Calculated properties

## K2SnI2Br2 (C2/m, monoclinic)
r²SCAN+rVV10 results
formation energy: -1.3 eV atom⁻¹

## CoSi64 (cobalt silicide) (P-43m, cubic)
r2SCAN meta-GGA results
NN Si–Si separation: 2.34 Å
dNN(Co–Si): 2.40 Å